According to r2SCAN+rVV10, SnI$_2$O$_6$F$_2$ (space group P2$_1$) has an electric field gradient V$_{zz}$ at Sn of -3.30 ×10²¹ V/m² and a η$_Q$(Sn) of 0.50. At the r2SCAN+rVV10 level, Sb$_4$S$_3$ (space group R-3m) shows a N(E$_F$) of 0.086 per eV per atom. At the r2SCAN+rVV10 level, CsIn$_2$Br$_3$ (space group Pmc2$_1$) shows a d$_{NN}$(In–Br) of 2.85 Å and a d$_{NN}$(Cs–Br) of 3.58 Å. At the r2SCAN level, HfTi$_2$Nb (space group P2$_1$/m) shows a Ti–Ti nearest-neighbor distance of 2.77 Å, a d$_{NN}$(Ti–Nb) of 2.81 Å and a d$_{NN}$(Hf–Ti) of 2.87 Å. At the HSE06 level, KFeInH$_6$ (space group P312) shows a computed direct gap E$_g$^dir of 3.22 eV and a bandgap calculated with spin–orbit coupling (SOC) of 3.18 eV. According to r2SCAN, Ca$_3$LaIn$_4$ (space group R-3m) has an ε$_1$ at 633 nm of -6.9 and an Im(ε) at 633 nm of 21. At the r2SCAN+rVV10 level, Ba$_2$InSe$_4$ (space group P2$_1$/m) shows a mean Bader charge on barium atoms of 1.46 e, a mean Bader charge on indium atoms of 1.03 e and a mean Bader charge on selenium atoms of -0.99 e. According to r2SCAN + SOC, Ba$_2$SnS$_4$ (space group P2$_1$/m) has a hole-band spin splitting of 0.00 meV, a valence-band spin-splitting strength α$_v$ of 0.00 eV Å, a conduction band spin-splitting energy of 0.00 meV and a spin-splitting strength α in the conduction band of 0.00 eV Å.